First-principles data

When Ag2HgGeTe3S (Cm) is calculated with r2SCAN+rVV10, the elastic stiffness C46 is -0.7 GPa.

We ran r2SCAN+U on K2InPuBr6 (P2_1/c) and found that its formation enthalpy is -1.75 eV atom⁻¹.

We ran r²SCAN on PdGeRuO6 (P4_2nm) and found that its total magnetic moment per atom is 0.00 Bohr magnetons per atom.

We ran r2SCAN+rVV10 on the 121Sb Mössbauer spectrum of SbAs (R-3m) and found that its Sb Mössbauer isomer shift with respect to InSb is -2.60 mm/s, its e²qQ for Sb is 4.36 mm/s, its electric field gradient Vzz at Sb is -9.94 ×10²¹ V/m² and its asymmetry parameter of the electric field gradient at Sb is 0.00.

When Pd2Sn4Sb (R-3m) is calculated with r²SCAN, the mean atomic volume is 24.1 Å³/atom.

We ran r2SCAN+U on CuNi2O4 (Fd-3m) and found that its plasma frequency is 2.20 eV, its square root of the mean-square Fermi velocity is 1.66 ×10⁵ m/s, its ρ0 × λ is 18.7 ×10⁻¹⁶ Ω m² and its degree of transport spin polarisation is 100 %.

We ran r2SCAN+rVV10 on ScInS3 (Cmc2_1) and found that its elastic stiffness C44 is 7.6 GPa, its elastic stiffness C55 is 27.2 GPa and its elastic stiffness C66 is 15.3 GPa.

When FeNi2PdN (P4/mmm) is calculated with r²SCAN, the formation enthalpy is -0.12 eV atom⁻¹.